Calculated properties

derived from AFQMC on cohesion (with the RPA's size correction) run on cubic potassium aluminate finished: correlation contribution to the cohesive energy = 1.61 eV per atom
derived from AFQMC on cohesion (with the RPA's size correction) run on stannite Cu2BeSnS4 finished: correlation contribution to the cohesive energy = 1.75 eV per atom
derived from AFQMC on cohesion (with the RPA's size correction) run on ilmenite-type magnesium metastannate finished: correlation contribution to the cohesive energy = 1.98 eV per atom
derived from AFQMC on cohesion (with the RPA's size correction) run on BaZn2O3 (Immm) finished: correlation contribution to the cohesive energy = 1.76 eV per atom
derived from AFQMC on cohesion (with the RPA's size correction) run on rock-salt strontia finished: correlation contribution to the cohesive energy = 1.88 eV per atom
derived from AFQMC on cohesion (with the RPA's size correction) run on RbAlO2 (Fd-3m) finished: correlation contribution to the cohesive energy = 1.65 eV per atom
derived from AFQMC on cohesion (with the RPA's size correction) run on Li2O (Pnma) finished: correlation contribution to the cohesive energy = 1.41 eV per atom
derived from AFQMC on cohesion (with the RPA's size correction) run on beta-germanium(IV) nitride (P63/m) finished: correlation contribution to the cohesive energy = 2.31 eV per atom
derived from AFQMC on cohesion (with the RPA's size correction) run on Sr2BeN2 (I4/mmm) finished: correlation contribution to the cohesive energy = 1.81 eV per atom
derived from AFQMC on cohesion (with the RPA's size correction) run on ordered Sr0.75Ca0.25S (Cmmm) finished: correlation contribution to the cohesive energy = 1.30 eV per atom
derived from AFQMC on cohesion (with the RPA's size correction) run on AgCd2GaSe4 (I-42m) finished: correlation contribution to the cohesive energy = 1.26 eV per atom
derived from AFQMC on cohesion (with the RPA's size correction) run on CuCd2InSe4 (I-42m) finished: correlation contribution to the cohesive energy = 1.33 eV per atom